Calculated properties

* GaS (gallium monosulfide), two-dimensional crystal, uniaxial strain of +1% in the sheet plane, transverse to the shortest primitive vector, no Poisson relaxation: RPBE electron affinity (EA) 3.77 eV
* orthorhombic Ti3SiO8 (space group Cmmm, #65): DFT-PBE (remark: doubtful: it includes the strain energy of another functional's geometry) enthalpy of formation -2.83 eV per atom